Compound; Space group; Case; Functional; Remark; Isotropic ⁹¹Zr HFCC [MHz]
monoclinic ZrO2; P21/c; C on O's site next to Hf on Zr's site, charge -1, spin 1/2, on the O site with 4 Zr at a mean 2.21 Å, about C1 symmetry, nucleus: Zr with 6 O at 2.06 to 2.33 Å and 1 C at 2.19 Å, 2.19 Å from the atom with the most spin; DD-PBE0 on HSE06 geometries; "this charge is never the stable one; the isotropic part is numerically unsure by about 3 MHz; the isotropic part lacks core polarization"; -35.3